DFT results

rearranged OH-terminated amorphous SiO2 after adsorption of 2.8 HF/nm², A = 1.45 nm² per surface cell / r²SCAN+rVV10 (remark: a rebuilt layer, which a real surface needn't reach; one patch of a glass that a learned potential made) / q_F from Bader charge analysis, averaged over added F with 1 Si in the first coordination shell -0.86 e / mean F-Si bond length for added F bonded to 1 Si 1.575 Å
amorphous HfO2 with 6.7 OH/nm² after adsorption of 3.3 HCl/nm², A = 1.20 nm² per surface cell / r²SCAN+rVV10 (remark: a rebuilt layer, which a real surface needn't reach; one patch of a glass that a learned potential made) / q_Cl from Bader charge analysis, averaged over added Cl with 1 Hf in the first coordination shell -0.73 e / mean Cl-Hf bond length for added Cl bonded to 1 Hf 2.551 Å
HF-exposed hydroxylated wurtzite ZnO(0001) surface (initially 5.6 bridging OH per nm², 5.5 HF per nm² adsorbed), A = 1.08 nm² per surface cell / r²SCAN+rVV10 (remark: a rebuilt layer, which a real surface needn't reach; the polar slab has an unscreened field) / q_F from Bader charge analysis, averaged over added F with 1 Zn in the first coordination shell -0.78 e / mean F-Zn bond length for added F bonded to 1 Zn 1.911 Å
β-Si3N4(0001) with 6.0 NH2 and 6.0 NH per nm², after F-for-NH2 exchange at 0.7 per nm², A = 1.50 nm² per surface cell / r²SCAN+rVV10 / q_F from Bader charge analysis, averaged over added F with 1 Si in the first coordination shell -0.89 e / mean F-Si bond length for added F bonded to 1 Si 1.607 Å
fluorinated α-Al2O3(0001) (15.3 bridging F/nm²) after adsorption of 4.4 HF/nm², A = 1.37 nm² per surface cell / r²SCAN+rVV10 (remark: a rebuilt layer, which a real surface needn't reach) / q_F from Bader charge analysis, averaged over added F with 1 H in the first coordination shell -0.75 e / mean F-H bond length for added F bonded to 1 H 0.978 Å